Simulation summary

Compound; Theory; Remark; Result
hexagonal CdS(10-10)/CdCN₂(01-12) heterojunction; r²SCAN+rVV10 with HSE06 band edges; -; "valence band offset ΔE_v (positive if lower in the substrate) -0.27 eV; conduction band offset ΔE_c (positive if lower in the substrate) -1.67 eV"
Fd-3m ScNi2(111) on F-43m CdSe(110); r²SCAN+rVV10; -; "d_min (film–substrate) 2.35 angstrom; interface dipole potential -0.60 eV"
P63/mmc Ho(0001) on C2/m HgCdO2(100); r²SCAN+rVV10; -; "d_min (film–substrate) 2.16 angstrom; interface dipole potential -1.22 eV"
Ta(110) deposited on ZnSnF₆(01-12); r²SCAN+rVV10; this method failed a lab check: work of separation; work of separation W_sep 2.23 J/m^2